First-principles data

compound & case & method & remark & result \\
\hline
amorphous InGaZnO4 (cooled at 3 K/ps) & O atom (of those within 4 Å) whose 1s level changes most at interstitial H (charge -1) & LAK on r²SCAN geometries & such values missed their lab check; a learned potential made the glass; most sites include a lasting rearrangement of the glass; most sites probably have a lower form & size of the quadrupole coupling C_Q of ¹⁷O (mean over the 4 sites where it's bonded to 1 In and 2 Ga) 4.74 MHz; size of the quadrupole coupling C_Q of ¹⁷O (mean over the 3 sites where it's bonded to 1 In, 1 Ga and 1 Zn) 4.33 MHz; size of the quadrupole coupling C_Q of ¹⁷O (mean over the 3 sites where it's bonded to 1 In, 1 Ga and 2 Zn) 2.90 MHz \\
amorphous multicomponent oxide with In, Ga and Zn cations in a mole ratio of 2:1:3 & O atom (of those within 4 Å) whose 1s level changes most at an O vacancy holding one H (charge +1) & HSE06 on r²SCAN geometries & such values missed their lab check; a learned potential made the glass & size of the quadrupole coupling C_Q of ¹⁷O (mean over 6 sites) 3.81 MHz; size of the quadrupole coupling C_Q of ¹⁷O (lowest of 6 sites) 1.01 MHz; size of the quadrupole coupling C_Q of ¹⁷O (highest of 6 sites) 5.85 MHz; scatter (1σ) of the size of the quadrupole coupling C_Q of ¹⁷O (over 6 sites) 1.91 MHz \\
amorphous multicomponent oxide with In, Ga and Zn cations in a mole ratio of 10:1:1 & O atom (of those within 4 Å) whose 1s level changes most at interstitial H (charge -1) & LAK on r²SCAN geometries & such values missed their lab check; a learned potential made the glass; some sites include a lasting rearrangement of the glass; most sites probably have a lower form & size of the quadrupole coupling C_Q of ¹⁷O (mean over 15 sites) 3.16 MHz; size of the quadrupole coupling C_Q of ¹⁷O (lowest of 15 sites) 1.33 MHz; size of the quadrupole coupling C_Q of ¹⁷O (highest of 15 sites) 5.10 MHz; scatter (1σ) of the size of the quadrupole coupling C_Q of ¹⁷O (over 15 sites) 1.17 MHz; size of the quadrupole coupling C_Q of ¹⁷O (mean over the 6 sites where it's bonded to 3 In) 3.91 MHz; size of the quadrupole coupling C_Q of ¹⁷O (mean over the 4 sites where it's bonded to 3 In and 1 Ga) 2.80 MHz \\
amorphous In-Ga-Zn oxide (In:Ga:Zn = 3:1:2) & O atom (of those within 4 Å) whose 1s level changes most at an O vacancy (charge +2) & LAK on r²SCAN geometries & such values missed their lab check; a learned potential made the glass; some sites include a lasting rearrangement of the glass & size of the quadrupole coupling C_Q of ¹⁷O (mean over the 3 sites where it's bonded to 3 In) 4.75 MHz; size of the quadrupole coupling C_Q of ¹⁷O (mean over the 3 sites where it's bonded to 1 In, 1 Ga and 1 Zn) 3.33 MHz \\
amorphous oxide of Ga and Zn in the atomic ratio 1:1 & hydroxyl's O at interstitial H (charge +1) & LAK on r²SCAN geometries & such values missed their lab check; a learned potential made the glass; some sites include a lasting rearrangement of the glass & size of the quadrupole coupling C_Q of ¹⁷O (mean over 7 sites) 5.78 MHz; size of the quadrupole coupling C_Q of ¹⁷O (lowest of 7 sites) 4.23 MHz; size of the quadrupole coupling C_Q of ¹⁷O (highest of 7 sites) 7.04 MHz; scatter (1σ) of the size of the quadrupole coupling C_Q of ¹⁷O (over 7 sites) 0.99 MHz \\
amorphous oxide of In and Zn in the atomic ratio 1:1 & hydroxyl's O at interstitial H (charge -1; with two electrons trapped on metals) & HSE06 on r²SCAN geometries & such values missed their lab check; a learned potential made the glass; most sites may ionize in a larger cell; some sites aren't minima in HSE06; most sites include a lasting rearrangement of the glass; most sites are probably less stable than at charge +1 & size of the quadrupole coupling C_Q of ¹⁷O (mean over 16 sites) 5.07 MHz; size of the quadrupole coupling C_Q of ¹⁷O (lowest of 16 sites) 2.64 MHz; size of the quadrupole coupling C_Q of ¹⁷O (highest of 16 sites) 7.23 MHz; scatter (1σ) of the size of the quadrupole coupling C_Q of ¹⁷O (over 16 sites) 1.43 MHz; size of the quadrupole coupling C_Q of ¹⁷O (mean over the 6 sites where it's bonded to 2 In and 1 Zn) 4.80 MHz; size of the quadrupole coupling C_Q of ¹⁷O (mean over the 5 sites where it's bonded to 3 In) 5.42 MHz \\
amorphous multicomponent oxide with In, Ga and Zn cations in a mole ratio of 1:3:2 & O atom (of those within 4 Å) whose 1s level changes most at an O vacancy holding one H (charge -1; with two electrons trapped on metals) & HSE06 on r²SCAN geometries & such values missed their lab check; a learned potential made the glass; some sites may ionize in a larger cell; some sites aren't minima in HSE06; some sites include a lasting rearrangement of the glass; most sites are probably less stable than at charge +1 & size of the quadrupole coupling C_Q of ¹⁷O (mean over 17 sites) 4.26 MHz; size of the quadrupole coupling C_Q of ¹⁷O (lowest of 17 sites) 2.07 MHz; size of the quadrupole coupling C_Q of ¹⁷O (highest of 17 sites) 6.49 MHz; scatter (1σ) of the size of the quadrupole coupling C_Q of ¹⁷O (over 17 sites) 1.17 MHz \\
amorphous oxide of In and Zn in the atomic ratio 1:5 & O atom (of those within 4 Å) whose 1s level changes most at interstitial H (charge -1) & r2SCAN meta-GGA & such values missed their lab check; a learned potential made the glass; most sites probably have a lower form & size of the quadrupole coupling C_Q of ¹⁷O (mean over 8 sites) 2.96 MHz; size of the quadrupole coupling C_Q of ¹⁷O (lowest of 8 sites) 1.90 MHz; size of the quadrupole coupling C_Q of ¹⁷O (highest of 8 sites) 5.50 MHz; scatter (1σ) of the size of the quadrupole coupling C_Q of ¹⁷O (over 8 sites) 1.16 MHz \\
amorphous oxide of In and Zn in the atomic ratio 5:1 & O atom (of those within 4 Å) whose 1s level changes most at an O vacancy holding one H (charge +1) & HSE06 on r²SCAN geometries & such values missed their lab check; a learned potential made the glass & size of the quadrupole coupling C_Q of ¹⁷O (mean over 6 sites) 3.66 MHz; size of the quadrupole coupling C_Q of ¹⁷O (lowest of 6 sites) 1.48 MHz; size of the quadrupole coupling C_Q of ¹⁷O (highest of 6 sites) 6.07 MHz; scatter (1σ) of the size of the quadrupole coupling C_Q of ¹⁷O (over 6 sites) 1.92 MHz \\
amorphous multicomponent oxide with In, Ga and Zn cations in a mole ratio of 2:3:1 & O atom (of those within 4 Å) whose 1s level changes most at an O vacancy (charge +2) & r2SCAN meta-GGA & such values missed their lab check; a learned potential made the glass; some sites include a lasting rearrangement of the glass & size of the quadrupole coupling C_Q of ¹⁷O (mean over 7 sites) 4.26 MHz; size of the quadrupole coupling C_Q of ¹⁷O (lowest of 7 sites) 2.95 MHz; size of the quadrupole coupling C_Q of ¹⁷O (highest of 7 sites) 5.51 MHz; scatter (1σ) of the size of the quadrupole coupling C_Q of ¹⁷O (over 7 sites) 0.99 MHz \\
Ga$_2$O$_3$ in the amorphous phase & O atom (of those within 4 Å) whose 1s level changes most at an O vacancy (charge +2) & HSE06 on r²SCAN geometries & such values missed their lab check; a learned potential made the glass; some sites aren't minima in HSE06; some sites include a lasting rearrangement of the glass & size of the quadrupole coupling C_Q of ¹⁷O (mean over 16 sites) 5.80 MHz; size of the quadrupole coupling C_Q of ¹⁷O (lowest of 16 sites) 3.66 MHz; size of the quadrupole coupling C_Q of ¹⁷O (highest of 16 sites) 7.75 MHz; scatter (1σ) of the size of the quadrupole coupling C_Q of ¹⁷O (over 16 sites) 1.19 MHz \\
amorphous In-Ga-Zn oxide (In:Ga:Zn = 1:1:2) & hydroxyl's O at interstitial H (charge +1) & HSE06 on r²SCAN geometries & such values missed their lab check; a learned potential made the glass; some sites include a lasting rearrangement of the glass & size of the quadrupole coupling C_Q of ¹⁷O (mean over the 6 sites where it's bonded to 1 In and 2 Zn) 5.41 MHz \\